[r2SCAN] a Si vacancy near the interface of nitrided SiO2 on the polar faces of 4H-SiC, 0.6 Å into the 4H-SiC from interface 1, the Si face, (0001), of 4H-SiC against nitrided SiO2, at a site bonded to 3 C + 1 N (remark: one site in one model; the defect moves or rebonds away from this site; a broken-symmetry spin state; the same calculation in HSE06 missed its lab check): U_eff = E(q+1) + E(q−1) − 2E(q) at q = 0 = -0.12 eV, U_eff = E(q+1) + E(q−1) − 2E(q) at q = -1 = 0.29 eV
[ωB97M-V/SMD//B3LYP-D4] the aqueous cleavage of the Hf-N bond of Hf(OH)3-NH2 (a cluster model of the oxidised surface of a nitride of Hf) by HF with H3O⁺, 3 further explicit waters, etchant at 1 mol/L, its parts already together, a path on which the metal first binds the new group (remark: this method missed its lab check; the metal has fewer neighbors than in many solids, so may react far more easily than its film; the metal may hold too few waters; ωB97M-V's barriers on metals are below measured ones): in vacuo electronic energy contribution to the free energy of activation at 25 °C = 117.1 kJ/mol, continuum solvation correction ΔΔG_solv to the free-energy barrier at 25 °C = -78.2 kJ/mol, ΔZPVE term in ΔG‡ (25 °C) = -1.0 kJ/mol, thermal enthalpy contribution to ΔG‡ at 25 °C = -1.4 kJ/mol, −TΔS‡ at 25 °C = 3.7 kJ/mol